Computed values

r²SCAN gives Fe6GeSi in P4/mmm an electronic DOS at the Fermi energy of 0.39 per eV per atom. r²SCAN predicts that Nb3B2As in P6_3/mmc has an electronic DOS at the Fermi energy of 0.22 per eV per atom. r²SCAN predicts that Sc4FeIn in C2/c has an electronic DOS at the Fermi energy of 0.86 per eV per atom. r²SCAN predicts that MgRhIn4 in Pmma has an electronic DOS at the Fermi energy of 0.30 per eV per atom. r2SCAN+rVV10 predicts that In3Te2Se in I4/mmm has an electronic DOS at the Fermi energy of 0.47 per eV per atom. r²SCAN gives SrCu5In in I-4m2 an electronic DOS at the Fermi energy of 0.33 per eV per atom. r²SCAN gives V2MnFeIr2Al2 in P-4m2 an electronic DOS at the Fermi energy of 0.23 per eV per atom. r2SCAN+U+rVV10 predicts that Ag4MnCl6F in F-43m has an electronic DOS at the Fermi energy of 0.38 per eV per atom. r²SCAN predicts that Ca2Pt8P in Amm2 has an electronic DOS at the Fermi energy of 0.39 per eV per atom. r²SCAN predicts that Y3Cu in Immm has an electronic DOS at the Fermi energy of 0.91 per eV per atom. r²SCAN predicts that Hf5NbRh4 in P4/mmm has an electronic DOS at the Fermi energy of 0.72 per eV per atom. r²SCAN gives GaNbS2 in P-6m2 an electronic DOS at the Fermi energy of 0.33 per eV per atom. r²SCAN predicts that LaCo12B6 in R-3m has an electronic DOS at the Fermi energy of 0.53 per eV per atom. r²SCAN predicts that LaAgC in C2/m has an electronic DOS at the Fermi energy of 0.44 per eV per atom. r2SCAN+rVV10 predicts that RuPdSb6 in C2/m has an electronic DOS at the Fermi energy of 0.014 per eV per atom. r2SCAN+rVV10 predicts that Ge2SbSe3 in P2_1/m has an electronic DOS at the Fermi energy of 0.22 per eV per atom. r²SCAN predicts that SrCu5P3 in Cmcm has an electronic DOS at the Fermi energy of 0.35 per eV per atom. r²SCAN predicts that Ag2Zn3 in Immm has an electronic DOS at the Fermi energy of 0.27 per eV per atom. r²SCAN predicts that Ca3Rh2P2 in Pbcm has an electronic DOS at the Fermi energy of 0.22 per eV per atom. r²SCAN predicts that Ag2Au2Ge in C2/m has an electronic DOS at the Fermi energy of 0.26 per eV per atom. r²SCAN predicts that Sc2RuAl in P4/mmm has an electronic DOS at the Fermi energy of 0.38 per eV per atom. r²SCAN gives Mg2Pd9Ag in P4/mmm an electronic DOS at the Fermi energy of 0.90 per eV per atom. r²SCAN predicts that La2Ni4AuSn3 in P-4m2 has an electronic DOS at the Fermi energy of 0.72 per eV per atom. r²SCAN gives TiTaFe4 in F-43m an electronic DOS at the Fermi energy of 0.66 per eV per atom. r²SCAN predicts that Zr3RuB7 in Cmcm has an electronic DOS at the Fermi energy of 0.31 per eV per atom. r2SCAN+rVV10 predicts that NbTe4 in P4/mcc has an electronic DOS at the Fermi energy of 0.29 per eV per atom. r²SCAN predicts that AcMgZn2In in I-4m2 has an electronic DOS at the Fermi energy of 0.48 per eV per atom. r²SCAN predicts that SrFe2C2 in I4/mmm has an electronic DOS at the Fermi energy of 0.22 per eV per atom. r²SCAN predicts that ScRh4ZnGa2 in P4/mmm has an electronic DOS at the Fermi energy of 0.19 per eV per atom. r²SCAN gives La2Pt4In3Ge in P-4m2 an electronic DOS at the Fermi energy of 0.55 per eV per atom. r2SCAN+rVV10 gives Ba2YMg2Bi4 in C2/m an electronic DOS at the Fermi energy of 0.12 per eV per atom. r²SCAN predicts that Hf3N2 in R-3c has an electronic DOS at the Fermi energy of 0.31 per eV per atom.